Computed values

formula	space group	case	functional	result
MgZn7O8	Cm	electrons	HSE06 with spin–orbit coupling	thermopower S with 1e+18 carriers/cm³ at 600 K -415 μV/K; thermopower S with 1e+19 carriers/cm³ at 600 K -224 μV/K; thermopower S with 1e+20 carriers/cm³ at 600 K -76 μV/K
SrYAuTe3	P2_1/m, monoclinic	p-type carriers	HSE06 with spin–orbit coupling	(PF/τ)_max (300 K) 3.6 ×10¹⁰ W/(m K² s); (PF/τ)_max (600 K) 9.9 ×10¹⁰ W/(m K² s); (PF/τ)_max (900 K) 16 ×10¹⁰ W/(m K² s)
ordered MgHf0.5Zr0.5N2	P2/m, monoclinic	at 600 K	r²SCAN	Λ_median of heat-carrying phonons 15 nm; median v_g of heat-carrying phonons 4.0 km/s; median lifetime of the phonons responsible for heat conduction 3.7 ps
Ca2SiSe4	Pnma, orthorhombic	-	r2SCAN and r2SCAN+rVV10	static dielectric constant 8.2
Bi2In4S9	P-3c1	-	r²SCAN	elastic compliance sum S11 + S12 at 0 K 8.10 1/TPa; elastic compliance constant s13 at T = 0 K -4.20 1/TPa; elastic compliance constant s33 at T = 0 K 14.0 1/TPa
In4Sb2S9	P-3c1, trigonal	-	r²SCAN	rms atomic displacement of indium per Cartesian direction at 298 K 0.115 Å; rms atomic displacement of antimony per Cartesian direction at 298 K 0.123 Å; rms atomic displacement of sulfur per Cartesian direction at 298 K 0.112 Å
CuWO4	P-1	at 600 K	r²SCAN	lattice thermal conductivity κ_L in the a direction 2.4 W/(m·K); b-direction phonon thermal conductivity k_ph 3.3 W/(m·K); c-axis phonon thermal conductivity k_ph 2.9 W/(m·K)
Y2OS2	P2_1/c, monoclinic	at 600 K	r²SCAN	lattice thermal conductivity 2.1 W/(m·K); k_L (no isotope scattering) 2.1 W/(m·K); polycrystalline lattice thermal conductivity (100 nm grain size) 1.8 W/(m·K); lattice thermal diffusivity α_L 1.0 mm²/s; isochoric volumetric heat capacity 2.07 MJ/(m³ K); heat-capacity-weighted mean anharmonic linewidth relative to frequency (%) 3.2
Mg2CdO3	Cc, monoclinic	-	r²SCAN	stiffness matrix element C44 33.8 GPa; stiffness matrix element C55 31.4 GPa; stiffness matrix element C66 48.1 GPa; stiffness matrix element C15 24.1 GPa; stiffness matrix element C25 -19.7 GPa; stiffness matrix element C35 0.5 GPa
ordered BeTe0.75Se0.25	P-4m2, tetragonal	-	r²SCAN	electron–LO-phonon coupling constant α_e 0.283; stabilisation energy of the electron polaron 17 meV; polaronic electron mass 0.40 mₑ; hole Fröhlich parameter α_h 0.299; hole polaron stabilization energy 18 meV; hole polaron effective mass 0.42 mₑ
Y2MgHfO6	P2_1/c, monoclinic	-	r²SCAN	static dielectric constant 21.6
BeGeN2	I-42d	-	r²SCAN	specific heat capacity at constant volume c_V (T = 298 K) 0.527 J/(g K)